First-principles data

Task: estimate the DD-PBE0 on HSE06 geometries result for Ca on Al's site next to Zr on Al's site in wurtzite AlN (P63mc) (charge -1, spin 1/2, about Cs symmetry, nucleus: N with 4 Al at 1.92 to 1.95 Å and 1 Zr at 2.73 Å, 2.73 Å from the atom with the most spin).
Answer: e²Qq/h (¹⁴N) 0.59 MHz and Voronoi atomic spin population ρ 0.028 electrons